[r²SCAN+rVV10] Cl2CsLaTe [Cmcm]: mean Bader basin volume V_Bader of Cs = 37.6 Å3, mean Bader basin volume V_Bader of La = 22.9 Å3, mean Bader basin volume V_Bader of Te = 52.7 Å3, mean Bader basin volume V_Bader of Cl = 36.6 Å3